SnAl3IrY3Ge (space group #174) by r2SCAN => optical dielectric constant (real part, 633 nm) 11, ε″(633 nm) 19
Pd4Ca3Si4 (space group #71) by r2SCAN => optical dielectric constant (real part, 633 nm) -7.5, ε″(633 nm) 9.9
RhMgSr (space group #129) by r2SCAN => optical dielectric constant (real part, 633 nm) -3.3, ε″(633 nm) 16
Fe3Ti5 (space group #123) by r2SCAN => optical dielectric constant (real part, 633 nm) 11, ε″(633 nm) 35
LaNiPdZn (space group R3m) by r2SCAN => optical dielectric constant (real part, 633 nm) -5.0, ε″(633 nm) 21
Ti8In4CN3 (space group P-3m1) by r2SCAN => optical dielectric constant (real part, 633 nm) 3.9, ε″(633 nm) 22
InCaSe2 (space group #123) by r²SCAN+rVV10 => optical dielectric constant (real part, 633 nm) 4.5, ε″(633 nm) 0.26
Ti6CP2 (space group #12) by r2SCAN => optical dielectric constant (real part, 633 nm) 3.9, ε″(633 nm) 21
CaPt3As (space group I4mm) by r2SCAN => optical dielectric constant (real part, 633 nm) -1.2, ε″(633 nm) 19
La6PdAg5 (space group Cmmm) by r2SCAN => optical dielectric constant (real part, 633 nm) -1.9, ε″(633 nm) 11
Pt2NiSc (space group #139) by r2SCAN => optical dielectric constant (real part, 633 nm) 4.8, ε″(633 nm) 23
AgPt4Pd5 (space group #123) by r2SCAN => optical dielectric constant (real part, 633 nm) -20, ε″(633 nm) 19
RuTh2B10 (space group #55) by r2SCAN => optical dielectric constant (real part, 633 nm) 5.3, ε″(633 nm) 11
TaNbFe2 (space group Fm-3m) by r2SCAN => optical dielectric constant (real part, 633 nm) 2.7, ε″(633 nm) 23
YNi2Ge3 (space group I4/mmm) by r2SCAN => optical dielectric constant (real part, 633 nm) -1.4, ε″(633 nm) 15
Ni4Ca2SiP3 (space group #99) by r2SCAN => optical dielectric constant (real part, 633 nm) 2.6, ε″(633 nm) 8.6